Calculated properties

Q: What does r2SCAN meta-GGA give for K3AgPb2O6 (C2/m)?
A: The number of 3p electrons per potassium atom in filled states is 5.9, the VBM-referenced center of mass of the occupied K 3p partial DOS is -13.15 eV, the number of 4d electrons per silver atom in filled states is 9.9, the VBM-referenced center of mass of the occupied Ag 4d partial DOS is -1.81 eV, the number of 6s electrons per lead atom in filled states is 1.0 and the VBM-referenced center of mass of the occupied Pb 6s partial DOS is -7.53 eV.